DFT results

a 6-atom Mg cluster on Rh(111) (lowest form found, unreacted with the surface) was studied in GGA-PBEsol (remark: the same calculation in r2SCAN+rVV10 missed its lab check; a larger cell may hold a lower, longer shape), where its island binding energy per atom with respect to well-separated adatoms (> 0 if bound) equals -0.08 eV, its single-atom removal energy, referenced to an isolated adatom on the surface equals -0.11 eV, its ΔE per atom relative to bulk metal equals -0.94 eV, its energy released per atom on forming the adsorbed cluster from free gas-phase atoms (positive if exothermic) equals 2.65 eV, its fragmentation energy, N → 4 + 2 atoms, both fragments adsorbed equals -0.10 eV and its fragmentation energy, N → 3 + 3 atoms, both fragments adsorbed equals -0.21 eV.

A Zn atom (bonded to 4 O at 1.94 to 1.97 Å) in amorphous InGaZnO_x (In/Ga/Zn molar ratio 1/1/2) (quenched structure 7, no defects) was studied in r²SCAN with semicore states (remark: such values missed their lab check; a learned potential made the glass; the sign means little, as η is near 1), where its ⁶⁷Zn quadrupolar coupling constant C_Q equals 17.5 MHz.

Within GGA-PBEsol, diffusion of the pair of substitutional As and a vacancy on Si sites along the Σ11 (113)[1-10] symmetric tilt grain boundary in fluorite NiSi2 (remark: not checked against measurements) is found to have a migration energy barrier in the [1-10] direction of 1.54 eV, a migration energy barrier in the [33-2] direction of 2.19 eV, a minimum migration barrier over directions, relative to the bulk value of 0.21 eV and a migration barrier in the easiest direction minus the bulk's, plus the segregation energy of -0.70 eV.

Within HSE06 hybrid DFT, interstitial H near the interface of amorphous Al2O3 on ZnO(11-20) (2.3 Å into ZnO from interface 1, bonded to 1 O in charge state +1 and to 2 Zn in charge state -1) (remark: one site in one model; this method missed its lab check) is found to have an isotropic 1H hyperfine parameter at the most spin-polarized atom in charge state 0 of 1138.3 MHz.

Within rev-vdW-DF2//r²SCAN+rVV10, the removal of one surface atom as GeF(g) on Ge(111), with one H on each top Ge atom, after replacing 0.8 H per nm² by F (1.25 nm² cell) (remark: not checked against measurements; an upper bound) is found to have an energy cost of removal at the easiest site found, with any ligands abstracted from the surface of 3.99 eV.

Within r2SCAN meta-GGA, platinum dialuminide [No. 225] (fluorite structure, [100] tension at a constant hydrostatic pressure of 8 GPa, other stress components relaxed, stress and strain relative to the hydrostatic state) is found to have a minimum phonon frequency over q-points commensurate with a small supercell at a tensile strain of 7.5% (excluding acoustic modes at Γ, imaginary given as negative) of 1.31 THz.

Within HSE06 hybrid DFT, a Si dangling bond (backed by three Si) with added O near the nitrided SiO2/Si(001) interface (depth in Si = 1.4 Å, relative to interface 1) (remark: one site in one model; the passivant also bonds to other atoms; the defect moves or rebonds away from this site; this method missed its lab check) is found to have an isotropic 29Si hyperfine parameter at the most spin-polarized atom in charge state 0 of -440.0 MHz.

Within r2SCAN meta-GGA, C_Si–V_O in quartz (silica) [No. 154] (M_tot = 0 μ_B at q = 0, M_tot = 1 μ_B at q = -1, metastable state at q = 0) (remark: it has rearranged away from the named sites; such barriers missed their lab check, and real ones can be far lower) is found to have a classical barrier to electron trapping by the defect in charge state 0, from configuration-coordinate curves of 0.08 eV, a Marcus-theory energy barrier to electron capture, initial charge 0 of 0.09 eV, a classical hole capture barrier at charge -1 from the configuration coordinate diagram of 1.86 eV and a Marcus activation energy for hole capture by the defect in charge state -1 of 1.16 eV.

Within rev-vdW-DF2, an ordered monolayer of the carboxylic acid C7HF5O2 (R-COOH → RCOO* + ½ H2, R = pentafluorophenyl) on clean Ta(110) single-crystal surface (3.26 molecules per square nanometre, with 2 in the computational cell) (remark: not checked against measurements; a carboxylate has bent over, and binds through its carbon too) is found to have a ΔE_rxn per molecule (vs uncoated surface + gas, negative if favourable) of -4.06 eV and a reaction energy per unit area relative to the uncoated surface and gas-phase molecules (negative = favorable) of -13.2 eV/nm².

An ordered monolayer of the amine C18H39N (R-NH2 → RNH2*, R = octadecyl) on clean Ni(111) single-crystal surface (5.5 molecules per square nanometre, with 2 in the computational cell) was studied in r²SCAN+rVV10 on rev-vdW-DF2 geometries (remark: not checked against measurements; uncertain by about 0.2 μB), where its ΔM_spin of the FM slab upon adsorption equals -0.4 μB per molecule.

(La_Zr, V_O) defect pair at the 180° domain wall parallel to (100) in the polar orthorhombic Pca2₁ phase of ZrO2 (tetragonal distortion reversed and polar layers not offset, charge +1, defect at fractional (0, 0, 0) and (-0.25, -0.25, 0.25) of the non-polar parent cell, 3-coordinate O site, areal density one defect per 51 Å² of wall) was studied in r²SCAN on r²SCAN+rVV10 geometries (remark: not checked against measurements; a lower state, in which the wall leaves or distant rows reverse, isn't counted; the wall slides freely from some places; the wall is held partway through a step, so it depends on the defects' spacing; uncorrected for its images' field, which can attract the wall), where its defect–domain-wall binding energy (positive = attractive) equals 1.038 eV.

Within BEEF-vdW on rescaled rev-vdW-DF2 geometries, substitutional Nb on one Si site 5.6 Å below the Si-terminated ZrSi2(021) surface (setting with b > a > c, off-site relaxation of Nb) (remark: the same calculation in rev-vdW-DF2 missed its lab check on pure metals) is found to have a ΔE_sub (Nb from Nb(s), Si to Si(s)) of 1.64 eV.

Within HSE06 ΔSCF on r²SCAN+rVV10 geometries, a surface O atom (bonded to H and 2 La, and to Zr of the adsorbate; level with the adsorbate-free surface's top heavy atom) beside the adsorbed product of the step O-H* + O-Zr(NMe2)3* → (O)2Zr(NMe2)2* + HNMe2 (earlier: Zr(NMe2)4 binds at O-H and loses NMe2 as HNMe2) on hydroxylated hexagonal La2O3(0001) with a surface OH concentration of 10.0 × 10¹⁴ cm⁻² (adsorbed at an areal density of 0.83/nm²) (remark: its lab check passed, but had no case like this; one of several forms of this termination; the surface is metastable, as it has a lower form; the product may have lower forms; a little less sure, as it converged slowly) is found to have an O 1s BE (vs. E_vac of the adsorbate-free surface, one-point calibration to experiment) of 534.76 eV.

Within HSE06 on r²SCAN geometries, a Ga atom (bonded to 5 O; 3.92 Å from the defect) at an O vacancy with one H 2.1 Å away (charge -1; as H on metal; the missing O was bonded to 1 Ga and 2 Zn; the metals nearest to the vacant site are Zn at 1.4 Å, Ga at 1.6 Å, Zn at 2.8 Å, Zn at 3.4 Å and Zn at 3.6 Å) in amorphous InGaZnO4 (remark: such values missed their lab check; a learned potential made the glass; metals trap two of the electrons, and in HSE06 such forms are almost never as stable as charge +1) is found to have a NQCC C_Q for Ga-71 of 21.5 MHz.

Within r2SCAN meta-GGA, an O vacancy holding one H in amorphous SnO2 (charge -1, with H bonded to Sn at 1.71 Å, and 2.54 Å from the nearest O) (remark: a learned potential made the glass; this method's wavenumbers just missed their lab check) is found to have a wavenumber of the stiffest harmonic H mode of 1864 1/cm and a net charge on H by Bader partitioning of -0.29 e.

Within HISS, interstitial O near the a-HfO2/a-In2O3 interface (at a depth of 1.4 Å in amorphous In2O3 from interface 1, bonded to 2 In + 1 O for q = +2 and to 4 In for q = -2) (remark: one site in one model; a metastable level in HSE06; its depth differs with its charge; the same calculation in HSE06 missed its lab check) is found to have a (+1/0) charge transition level above the a-In2O3 VBM of 1.41 eV.

Within harmonic transition-state theory on RPBE//rev-vdW-DF2, Co(CH2CCH2)(CO)* → Co(CO)* + CH2CCH2* on Co(0001) (remark: a ligand is bound by another atom than usual; the program warned about an electronic state; the saddle has no imaginary mode on a rigid slab) is found to have a log₁₀(k_−1/s⁻¹), reverse step, per site with θ = 1 for each reacting adsorbate, T = 300 °C of 12.0.

Sc_Al–V_Al in wurtzite aluminum nitride [No. 186] (charge -2, spin 1/2, about C1 symmetry, nucleus: Sc with 5 N at 1.93 to 2.72 Å, part of the defect, 4.36 Å from the atom with the most spin) was studied in r²SCAN on HSE06 geometries (remark: transition-metal guests' couplings missed their lab check), where its a_iso(⁴⁵Sc) equals -0.42 MHz and its anisotropic hyperfine constant b of ⁴⁵Sc (A∥ = a + 2b) equals -0.33 MHz.

Fe_Ga–Ge_Ga in wurtzite gallium nitride (overall spin moment 5 μB when the defect charge is +1, 4 μB when it is 0) was studied in HISS (remark: such barriers missed their lab check, and real ones can be far lower), where its classical barrier to electron trapping by the defect in charge state +1, from configuration-coordinate curves equals 0.69 eV, its Marcus-theory energy barrier to electron capture, initial charge +1 equals 0.59 eV, its classical hole capture barrier at charge 0 from the configuration coordinate diagram equals 1.05 eV and its Marcus activation energy for hole capture by the defect in charge state 0 equals 1.06 eV.

the reaction H2* → 2 H* on Si-terminated IrSi(011) (axes b < a < c) precovered with 15.3 Si per nm² (slab area 1.57 × 10⁻¹⁴ cm² per cell) was studied in optB88-vdW//rev-vdW-DF2 (remark: not checked against measurements; a stray imaginary mode, so a lower structure may lie near; the surface itself rearranges; the layer is metastable), where its reaction energy with each species adsorbed separately equals -1.76 eV.

The band of the symmetric Si-C stretch of CH3 bonded to Si (mixed with the symmetric Si-N stretch of NH bonded to two Si; 2 modes per cell) at the reacting site after the step N-H* + SiMe3(NMe2) → N-SiMe2(NMe2)* + CH4 on β-Si3N4(0001) with surface densities of 6.0 nm⁻² for NH2 and 6.0 nm⁻² for NH (computational cell 1.5 nm² in area) was studied in GGA-PBEsol (remark: such values missed their lab check in r2SCAN+rVV10; the product may have lower forms), where its harmonic band position averaged over modes with intensities as weights equals 674 1/cm.

A Ga atom (bonded to 5 O; 3.98 Å from the defect) at an O vacancy holding one H (charge -1; as H on metal; the missing O was bonded to 2 Ga and 1 Zn; nearest metals Ga at 1.5 Å, Ga at 1.5 Å, Zn at 2.1 Å, Zn at 3.5 Å and Zn at 3.6 Å) in amorphous InGaZnO_x (In/Ga/Zn molar ratio 1/4/1) was studied in LAK on r²SCAN geometries (remark: such values missed their lab check; a learned potential made the glass; metals trap two of the electrons, and in HSE06 such forms are almost never as stable as charge +1), where its NQCC C_Q for Ga-71 equals -22.9 MHz.

Vacancy-assisted Li migration in silver [No. 225] (Ag-site substitutional–vacancy pair, vacancy also on the Ag site) was studied in optB86b-vdW on r²SCAN geometries (remark: the same calculation in r2SCAN missed its lab check on differences between solutes), where its activation energy of diffusion with equilibrium vacancies equals 1.56 eV and its Q at fixed vacancy concentration equals 0.61 eV.

bare Ru(10-10) following nitrogen adsorption, 6.5 × 10¹⁴ cm⁻² N added (periodic surface cell, 0.92 nm² in area) was studied in r²SCAN+rVV10 (remark: from a provisional projection; r2SCAN+rVV10's magnetism here may be an artefact), where its mean ICOHP per N-Ru bond, added N with 3 Ru neighbors equals -4.93 eV and its mean nitrogen–ruthenium bond order (ICOBI) for added nitrogen bound to 3 Ru equals 0.75.